* YbHg (Pm-3m): DFT-r2SCAN absorption cross section per unit volume of a small sphere in water from 400 to 700 nm 22 μm²/μm³, absorption cross section per unit volume of a small sphere in water from 700 to 1350 nm 4.7 μm²/μm³
* CaZn3O4 (Cm): DFT-r2SCAN bulk modulus B 123 GPa
* Li2SrHgF8 (P-1): r2SCAN + SOC magnitude of the valence-band spin splitting 0.00 meV, valence-band spin-splitting strength αv 0.00 eV Å, conduction band spin-splitting energy 0.00 meV, spin-splitting strength α in the conduction band 0.00 eV Å
* Mn2(SO4)(OH)2 (C2/c): r2SCAN+U antiferromagnetic transition temperature 38 K, mean-field ordering temperature 65 K, paramagnetic Curie–Weiss temperature -77 K, width of the magnon spectrum 7.3 meV, maximum spin-wave velocity 3.0 km s⁻¹, minimum spin-wave velocity 1.2 km s⁻¹
* Ni4ZnGa (C2/m): DFT-r2SCAN avg. Bader vol. (Ni) 11.4 Å³, avg. Bader vol. (Zn) 10.9 Å³, avg. Bader vol. (Ga) 11.3 Å³
* Np(PO4)F (P21/c): r2SCAN shifted to the HSE06 gap optical absorption edge at 1 μm⁻¹ (direct transitions only) 3.69 eV, calculated offset of the absorption onset above the band gap 0.05 eV, optical absorption edge at 10 μm⁻¹ (direct transitions only) 5.34 eV, direct absorption coefficient at 589 nm 0.00 per μm, photovoltaic efficiency limit of a 0.5 μm film from direct optical transitions 0.5 %
* K2NaYBr6 (P21/c): r2SCAN+rVV10 calculated bandgap 4.98 eV
* KNa2SbF6 (R3): DFT-r2SCAN effective mass of electrons 1.10 m_0
* BaReO4 (I41/a): DFT-r2SCAN volume 17.0 Å3/atom
* TlPaS3 (R-3): r2SCAN + SOC magnitude of the valence-band spin splitting 0.00 meV, valence-band spin-splitting strength αv 0.00 eV Å, conduction band spin-splitting energy 0.00 meV, spin-splitting strength α in the conduction band 0.00 eV Å
* Mg3Zr2Pt2 (R-3m): DFT-r2SCAN single-crystal elastic constant C11 163 GPa, single-crystal elastic constant C12 87.6 GPa, single-crystal elastic constant C13 64.4 GPa, single-crystal elastic constant C33 146 GPa, single-crystal elastic constant C44 34.8 GPa, single-crystal elastic constant C14 11.3 GPa
* BiCuSF2 (Cmcm): DFT-HSE06 calculated minimum vertical gap between the valence and conduction bands 3.06 eV, calculated E_gap with SO coupling 2.45 eV, calculated direct gap Eg,dir with spin-orbit coupling included 2.66 eV
* FeV3(PO4)6 (R3): DFT-HSE06 maximum magnitude of the atomic-sphere moment μ(Fe) 4.13 μB
* K2HgSnI6 (R3): r2SCAN+rVV10 NN Hg–I separation 2.74 Å, NN Sn–I separation 2.95 Å, NN K–I separation 3.44 Å
* La2Cu2O5 (P42/m): r2SCAN+U E_hull 24 meV per atom, volumetric mass density 6.57 g/cm^3
* Y6PS5 (C2/m): DFT-r2SCAN single-crystal elastic constant C11 163 GPa, single-crystal elastic constant C12 51.8 GPa, single-crystal elastic constant C13 71.5 GPa, single-crystal elastic constant C22 161 GPa, single-crystal elastic constant C23 72.2 GPa, single-crystal elastic constant C33 139 GPa
* Sr2CaBiO6 (C2/m): DFT-r2SCAN maximum ρλ over the transport axes 79.9 ×10⁻¹⁶ Ω m², degree of transport spin polarisation -100 %
* Ca7Ag2Au2 (Imm2): DFT-r2SCAN 450 nm reflectance 63 %, 550 nm reflectance 74 %, 633 nm reflectance 75 %, 650 nm reflectance 74 %
* Ca4Y3S8 (C2/m): DFT-r2SCAN unscreened Drude plasma energy 2.62 eV, lowest principal unscreened plasma frequency 2.09 eV, lowest bulk plasmon energy 1.31 eV, onset of interband transitions 3.58 eV, width of the transparent window on the high-energy side of the plasmon 2.27 eV, opaque-surface solar absorptance α_sol 76 %
* V4O5F7 (P1): r2SCAN+U shifted to the HSE06 gap calculated offset of the absorption onset above the band gap 0.16 eV, optical absorption edge at 10 μm⁻¹ (direct transitions only) 3.34 eV, direct absorption coefficient at 589 nm 0.00 per μm, photovoltaic efficiency limit of a 0.5 μm film from direct optical transitions 6.8 %
* CuSeO3 (P21/m): r2SCAN+rVV10 rate of change of the band gap with pressure 9.6 meV/GPa, calculated band-gap deformation potential dE_g/d ln V -0.26 eV, calculated rate of change of the minimum vertical gap with the natural logarithm of volume -0.27 eV, volume dependence of the magnetic moment, ∂ln m/∂ln V 0.08, bulk modulus 27.2 GPa
* SrLaAuSi3 (Fmmm): DFT-r2SCAN absorptive part of the interband relative permittivity at 3 eV 14, absorptive part of the interband relative permittivity at 5 eV 7.8
* PbTiO3 (P21/m): DFT-r2SCAN single-crystal elastic constant C11 117 GPa, single-crystal elastic constant C12 52.2 GPa, single-crystal elastic constant C13 21.9 GPa, single-crystal elastic constant C22 156 GPa, single-crystal elastic constant C23 39.6 GPa, single-crystal elastic constant C33 65.0 GPa
* C28H20CuN6O8S2 (P-1): r2SCAN+rVV10 VBM offset between the two spin channels 0.03 eV, fully spin-polarised energy range at the bottom of the conduction band 0.01 eV